## gas-phase reaction TeH(nPr) → Te + C3H8
r2SCAN-D4//PBE0-D3(BJ) results
remark: not checked against measurements; spin-orbit coupling is treated only roughly
298 K reaction enthalpy: 70.2 kJ/mol